Computed values

DFT-HSE06 gives orthorhombic Al6As10Ga5Sb (space group Imm2, No. 44) a calculated direct gap Eg^dir of 1.31 eV, a calculated Eg^SOC of 1.27 eV, a mass per unit volume of 4.45 g/cc and an energy relative to the most stable decomposition products of 10 meV per atom.
DFT-HSE06 gives tetragonal Al2AsSb (space group I-42d, No. 122) a calculated direct gap Eg^dir of 1.83 eV.